Calculated properties

Compound, Case, Method, Remark, "Highest defect-mode frequency in the harmonic, fixed-host approximation [cm^-1]", AIM charge q(O) of that atom [e]
"oxygen interstitial defect in a-In-Ga-O, In/Ga = 2/1", "charge -2, as an oxide ion, with O bonded to In at 2.12 Å, In at 2.12 Å, In at 2.18 Å, In at 2.39 Å", DFT (r2SCAN), a learned potential made the glass, 515, -1.30